{"compound": "amorphous WO3 with 4.1 OH per nm² (a model of tungsten's native oxide)", "system": "(cyclopentadienyl)trimethoxohafnium adsorbed, 1.46 nm² cell", "method": "ωB97M-V//r2SCAN+rVV10", "remark": "not checked against measurements; a structure isn't fully relaxed; one patch of a glass that a learned potential made; the adsorbed molecule has a nearly broken bond", "non-dissociative adsorption energy (negative if bound) [eV]": -1.99}
{"compound": "pristine W(110)", "system": "H2 adsorbed on a full inhibitor layer of butanethiol (bound by BuSH → C4H9* + S* + ½ H2; 2.7 per nm²), 1.48 nm² surface unit cell", "method": "optB88-vdW//r2SCAN+rVV10", "remark": "r2SCAN+rVV10 missed its lab check on layers' densities and losses", "non-dissociative adsorption energy (negative if bound) [eV]": -0.11}
{"compound": "a-Si3N4 slab terminated by NH2 (4.3 nm⁻²) and NH (4.3 nm⁻²)", "system": "HfI4 adsorbed on a full inhibitor layer of acetic acid (bound by AcOH + NH2* → C2H3O2* + NH3; 4.3 per nm²), 1.16 nm² surface unit cell", "method": "r2SCAN+rVV10", "remark": "not checked against measurements; one patch of a glass that a learned potential made; the slab has a lower form", "non-dissociative adsorption energy (negative if bound) [eV]": -1.40}
{"compound": "pristine Mo(110)", "system": "bis(ethylbenzene)molybdenum adsorbed on a full inhibitor layer of trimethoxy(propyl)silane (bound by Si(nPr)(OMe)3 → SiC5H13O2* + CH2O* + ½ H2; 2.0 per nm²), less one molecule per cell,, 1.54 nm² surface unit cell", "method": "rev-vdW-DF2//r2SCAN+rVV10", "remark": "not checked against measurements", "non-dissociative adsorption energy (negative if bound) [eV]": -1.08}
{"compound": "pristine Ru(0001)", "system": "TiCl4 adsorbed on a full inhibitor layer of butanethiol (bound by BuSH → C4H9S* + ½ H2; 5.7 per nm²), less one molecule per cell,, 1.57 nm² surface unit cell", "method": "rev-vdW-DF2//r2SCAN+rVV10", "remark": "not checked against measurements; it binds more strongly between the inhibitors; the adsorbed precursor is ionized, so this holds only at about one per cell", "non-dissociative adsorption energy (negative if bound) [eV]": -0.84}
{"compound": "amorphous SiO2 film surface with an areal OH density of 4.1/nm²", "system": "H2 adsorbed on a full inhibitor layer of acetic acid (bound by AcOH + OH* → C2H3O2* + H2O; 3.4 per nm²), 1.45 nm² surface unit cell", "method": "ωB97M-V//r2SCAN+rVV10", "remark": "r2SCAN+rVV10 missed its lab check on layers' densities and losses; one patch of a glass that a learned potential made; the slab has a lower form", "non-dissociative adsorption energy (negative if bound) [eV]": -0.12}
{"compound": "clean TiN (100) facet", "system": "(2,4-dimethylpentadienyl)(ethylcyclopentadienyl)ruthenium adsorbed on a full inhibitor layer of acetic acid (bound by AcOH → C2H3O2* + ½ H2; 5.6 per nm²), 1.78 nm² surface unit cell", "method": "rev-vdW-DF2//r2SCAN+rVV10", "remark": "not checked against measurements; its electronic state is in doubt", "non-dissociative adsorption energy (negative if bound) [eV]": -0.46}
{"compound": "pristine Cu(111)", "system": "(cyclopentadienyl)tris(dimethylamido)hafnium adsorbed on a full inhibitor layer of 1,3-dimethylimidazol-2-ylidene (bound by IMe → C5H7N2* + ½ H2; 3.4 per nm²), 1.48 nm² surface unit cell", "method": "r2SCAN+rVV10", "remark": "not checked against measurements", "non-dissociative adsorption energy (negative if bound) [eV]": -0.83}
{"compound": "bare C54 TiSi2(001) surface", "system": "butanethiol adsorbed, 1.57 nm² surface unit cell", "method": "RPBE//r2SCAN+rVV10", "remark": "not checked against measurements; the slab has a lower form", "non-dissociative adsorption energy (negative if bound) [eV]": -0.23}
{"compound": "amorphous HfO2 surface of 6.7 OH/nm² carrying the O-MoO2Cl* product of the MoO2Cl2 step O-H* + MoO2Cl2 → O-MoO2Cl* + HCl", "system": "H2 adsorbed, 1.19 nm² surface unit cell", "method": "HSE06-D3(BJ)//r2SCAN+rVV10", "remark": "not checked against measurements; one patch of a glass that a learned potential made", "non-dissociative adsorption energy (negative if bound) [eV]": -0.14}
{"compound": "amorphous Al2O3 film surface with an areal OH density of 7.2/nm²", "system": "isopropoxodimethylaluminium adsorbed on a full inhibitor layer of bis(dimethylamino)dimethylsilane (bound by SiMe2(NMe2)2 + H* → SiC4H12N* + C2H7N; 1.8 per nm²), 1.11 nm² surface unit cell", "method": "ωB97M-V//r2SCAN+rVV10", "remark": "not checked against measurements; one patch of a glass that a learned potential made; the slab has a lower form", "non-dissociative adsorption energy (negative if bound) [eV]": -1.97}
{"compound": "Cu2O(100) with 5.6 bridging OH per nm² (a model of copper's native oxide)", "system": "(ethylcyclopentadienyl)(pyrrolyl)ruthenium adsorbed, 1.43 nm² cell", "method": "HSE06-D3(BJ)//r2SCAN+rVV10", "remark": "not checked against measurements", "non-dissociative adsorption energy (negative if bound) [eV]": -1.28}
{"compound": "amorphous TiO2 film surface with an areal OH density of 4.1/nm²", "system": "trichloro(cyclopentadienyl)hafnium adsorbed, 1.46 nm² surface unit cell", "method": "HSE06-D3(BJ)//r2SCAN+rVV10", "remark": "not checked against measurements; one patch of a glass that a learned potential made", "non-dissociative adsorption energy (negative if bound) [eV]": -2.02}
{"compound": "amorphous MoO3 slab with a surface OH density of 4.1 per nm², modeling the native oxide on molybdenum", "system": "MoO2Cl2 adsorbed on a full inhibitor layer of (dimethylamino)trimethylsilane (bound by SiMe3(NMe2) + H* → SiC3H9* + C2H7N; 2.7 per nm²), 1.46 nm² surface unit cell", "method": "r2SCAN+rVV10", "remark": "not checked against measurements; a surface atom is drawn up, over an unknown barrier; one patch of a glass that a learned potential made", "non-dissociative adsorption energy (negative if bound) [eV]": -0.52}
{"compound": "pristine Co(0001)", "system": "tetrakis(dimethylamido)hafnium adsorbed on a full inhibitor layer of (dimethylamino)trimethylsilane (bound by SiMe3(NMe2) → SiC5H14N* + ½ H2; 2.0 per nm²), less one molecule per cell,, 1.47 nm² surface unit cell", "method": "rev-vdW-DF2//r2SCAN+rVV10", "remark": "not checked against measurements", "non-dissociative adsorption energy (negative if bound) [eV]": -1.02}